r2SCAN run on amorphous GaZnO_x (Ga/Zn = 5/1), O atom (bonded to 3 Ga; 2.81 Å from the defect) at an O vacancy (charge 0; the missing O was bonded to 2 Ga and 1 Zn; nearest metals Zn at 1.6 Å, Ga at 1.7 Å, Ga at 1.7 Å, Ga at 3.2 Å and Ga at 3.7 Å) (remark: not checked against measurements; a learned potential made the glass; with the core hole its sign may differ) finished: initial-state O 1s binding-energy shift (relative to its element's mean in the defect-free film) = 0.71 eV, initial-state O 1s binding-energy shift (relative to the same atom without the defect) = 0.05 eV
r2SCAN run on amorphous InGaO_x (In/Ga = 3/1), O atom (bonded to 3 In and 1 Ga; 3.21 Å from the defect) at an O vacancy (charge +2; the missing O was bonded to 3 In; nearest metals In at 2.4 Å, In at 2.6 Å, In at 2.8 Å, In at 2.8 Å and Ga at 2.9 Å) (remark: not checked against measurements; a learned potential made the glass; without the cell's charged background, about 0.2 eV higher per unit of positive charge; with the core hole its sign may differ) finished: initial-state O 1s binding-energy shift (relative to its element's mean in the defect-free film) = 0.28 eV, initial-state O 1s binding-energy shift (relative to the same atom without the defect) = 0.25 eV
r2SCAN run on amorphous In-Zn oxide (In:Zn = 1:2), O atom (bonded to 3 In and 1 Zn; 3.52 Å from the defect) at an O vacancy (charge +2; the missing O was bonded to 4 Zn; nearest metals Zn at 2.0 Å, Zn at 2.1 Å, Zn at 2.3 Å, Zn at 2.5 Å and Zn at 3.5 Å) (remark: not checked against measurements; a learned potential made the glass; includes a lasting rearrangement of the glass; without the cell's charged background, about 0.2 eV higher per unit of positive charge; with the core hole its sign may differ) finished: initial-state O 1s binding-energy shift (relative to its element's mean in the defect-free film) = 0.68 eV, initial-state O 1s binding-energy shift (relative to the same atom without the defect) = 0.37 eV
r2SCAN run on amorphous GaZnO_x (Ga/Zn = 1/1), O atom (bonded to 2 Ga and 2 Zn; to 1 Ga and 2 Zn without the defect; 2.76 Å from the defect) at interstitial H (charge -1; as a hydroxyl; nearest metals Ga at 2.4 Å, Ga at 2.6 Å, Zn at 2.7 Å, Ga at 2.8 Å and Ga at 2.8 Å) (remark: not checked against measurements; a learned potential made the glass; metals trap two of the electrons; without the cell's charged background, about 0.2 eV higher per unit of positive charge; with the core hole its sign may differ) finished: initial-state O 1s binding-energy shift (relative to its element's mean in the defect-free film) = -0.32 eV, initial-state O 1s binding-energy shift (relative to the same atom without the defect) = 0.09 eV
r2SCAN run on non-crystalline In–Ga–Zn oxide with [In]:[Ga]:[Zn] = 1:4:1, O atom (bonded to 2 In and 2 Ga; 2.80 Å from the defect) at an O vacancy (charge +2; the missing O was bonded to 1 In and 2 Ga; nearest metals In at 1.8 Å, Ga at 2.2 Å, Ga at 2.5 Å, In at 3.2 Å and Ga at 3.5 Å) (remark: not checked against measurements; a learned potential made the glass; includes a lasting rearrangement of the glass; without the cell's charged background, about 0.2 eV higher per unit of positive charge; with the core hole its sign may differ) finished: initial-state O 1s binding-energy shift (relative to its element's mean in the defect-free film) = 0.23 eV, initial-state O 1s binding-energy shift (relative to the same atom without the defect) = 0.41 eV
r2SCAN run on amorphous InGaO_x (In/Ga = 2/1), O atom (bonded to 2 In and 2 Ga; 3.95 Å from the defect) at interstitial H (charge +1; as a hydroxyl; nearest metals In at 2.4 Å, In at 2.4 Å, In at 2.7 Å, Ga at 2.7 Å and Ga at 2.9 Å) (remark: not checked against measurements; a learned potential made the glass; without the cell's charged background, about 0.2 eV higher per unit of positive charge; with the core hole its sign may differ) finished: initial-state O 1s binding-energy shift (relative to its element's mean in the defect-free film) = 0.61 eV, initial-state O 1s binding-energy shift (relative to the same atom without the defect) = 0.15 eV
r2SCAN run on non-crystalline In–Ga–Zn oxide with [In]:[Ga]:[Zn] = 2:3:1, O atom (bonded to 1 In and 2 Ga; 3.31 Å from the defect) at an O vacancy holding one H (charge +1; as H on metal; the missing O was bonded to 2 In, 1 Ga and 1 Zn; nearest metals Ga at 2.1 Å, In at 2.2 Å, Zn at 2.3 Å, In at 2.9 Å and Ga at 3.5 Å) (remark: not checked against measurements; a learned potential made the glass; without the cell's charged background, about 0.2 eV higher per unit of positive charge; with the core hole its sign may differ) finished: initial-state O 1s binding-energy shift (relative to its element's mean in the defect-free film) = 0.20 eV, initial-state O 1s binding-energy shift (relative to the same atom without the defect) = -0.08 eV
r2SCAN run on amorphous InZnO_x (In/Zn = 5/1), O atom (bonded to 4 In and 1 Zn; 3.97 Å from the defect) at interstitial H (charge +1; as a hydroxyl; nearest metals In at 2.6 Å, In at 2.6 Å, In at 2.6 Å, In at 2.8 Å and Zn at 2.8 Å) (remark: not checked against measurements; a learned potential made the glass; includes a lasting rearrangement of the glass; without the cell's charged background, about 0.2 eV higher per unit of positive charge; with the core hole its sign may differ) finished: initial-state O 1s binding-energy shift (relative to its element's mean in the defect-free film) = 0.27 eV, initial-state O 1s binding-energy shift (relative to the same atom without the defect) = 0.00 eV